crystal & space group & case & experimental value & functional & remark & result \\
\hline
Hf2TiN3 (hafnium titanium nitride) & C2/m & - & - & vdW-DF-cx & - & theoretical VBM–CBM gap 0.0 eV \\
W2GeSi3 & P4mm & - & - & MACE-MPA-0 (machine-learned potential) & - & cell volume per atom 14 Å³/atom \\
Ge4SSe3 & - & two-dimensional (2D) nanosheet & - & LDA & - & IP 4.4 eV \\
SrHfRu2Si2 (strontium hafnium ruthenium silicide) & P4mm & - & - & PBEsol & - & DOS within ~0.4 eV of E_F 0.666 states/eV per atom \\
SbVSe4 & P2/m & two-dimensional (2D) nanosheet, 1-layer & - & PBE+D3(BJ) & - & thickness between the outermost atoms 3.140 angstrom; a-axis lattice constant 3.534 angstrom; b-axis lattice constant 6.660 angstrom \\
Ga2TeSe & P-6m2 & - & - & PBE+D3(BJ) & - & a-axis lattice constant 3.934 angstrom; cell parameter along the c axis 16.29 angstrom \\
B3 beryllium selenide & - & - & a = 5.139 Å (sphalerite, 298 K), density = 4.315 g/cm³ (sphalerite) & PBEsol & - & a-axis lattice constant 5.135 angstrom; calculated density 4.317 g/cm^3; average nearest-neighbour interatomic distance 2.223 angstrom; mean interatomic distance between selenium and its 4 nearest neighbouring atoms 2.223 angstrom \\
hexagonal diamond Si & P63/mmc & neutral Li interstitial, 48-atom cell, from the pure elements & - & PBEsol & - & E_form 0.1 eV \\
Au-Al-Ga compound Au4Al5Ga3 & P-43m & - & - & r²SCAN & - & DOS within ~0.4 eV of E_F 0.298 states/eV per atom \\
low cristobalite (silica) & - & (001) slab, t_film = 5.3 Å & SiO2 (phase not stated): electron affinity = 0.9 eV & PBEsol & - & electron affinity (EA) 4.3 eV \\
Y2SSe2 (11-20) & P-6m2 & t_film = 4.4 Å & - & PBE & - & average nearest-neighbour interatomic distance 2.676 angstrom; separation of the film's two opposite outermost atomic planes 2.976 angstrom; smallest interatomic separation 2.543 angstrom \\
HfSn2Se6 (hafnium tin selenide) & C2/m & - & - & PBE & doubtful: the gap is so narrow that the bands may be crossed or inverted & theoretical VBM–CBM gap 0.1 eV \\
Pt2GeSi (100) & Pmn21 & t_film = 3.6 Å & - & PW91 & doubtful & DOS within ~0.2 eV of E_F 0.476 states/eV per atom \\
GeSi9 & R3m & neutral Si vacancy (site 4 of 9), 30-atom cell & - & LDA & - & avg. 1NN radial relaxation around the defect (+ outward, − inward) -0.282 angstrom; greatest distance moved by any host atom 0.466 angstrom \\
aluminum tantalate (110) & C2/m & t_film = 3.6 Å & - & PBE & - & IP 7.3 eV \\
Pa4S7O & P-43m & - & - & HSE06 & - & magnetization M 0.3 μB/atom \\
gallium nitride & - & film, in (110) orientation,, t ≈ 8 Å, outermost Ga atoms replaced with Al & - & WC & - & electron affinity (EA) 3.6 eV \\
GeSi5N8 & Pm & O atom occupying a N lattice site (O_N) (site 3 of 8), 1/16 substitution & - & PBEsol & doubtful: the moment doesn't fit the electron count, so bands are partly filled on this k-mesh & cell spin magnetic moment 0.500 Bohr magnetons; largest on-site spin moment 0.072 Bohr magnetons \\
Ti-Au-Cu compound TiAuCu2 & P4/mmm & (110) slab, t_film = 8.9 Å & - & PBE & - & DOS within ~0.2 eV of E_F 0.886 states/eV per atom; degree of spin polarisation around E_F 12.52 %; largest on-site spin moment 0.215 Bohr magnetons \\
W-Mo compound WMo6 & C2/m & (110) slab, t_film = 4.3 Å & - & PET-OMAD-S (machine-learned potential) & - & surface energy 3.1 J/m2 \\
B2 cobalt aluminide & - & neutral antisite Al on the Co sublattice (Al_Co), 32-atom cell, Al-rich growth conditions & - & SevenNet-0 (machine-learned potential) & - & E_form 0.0 eV \\
Sb2STe2 (010) & C2/m & t_film = 6.2 Å & - & PBE & - & theoretical VBM–CBM gap 0.3 eV \\
ferric oxide (0001) & R-3c & t_film = 4.4 Å & - & PBE & doubtful & magnetization M 0.2 μB/atom \\
bismuth pentafluoride & I4/m & - & a = 6.565, c = 4.23 Å (tetragonal) & PBE+D3(BJ) & doubtful & a-axis lattice constant 6.673 angstrom \\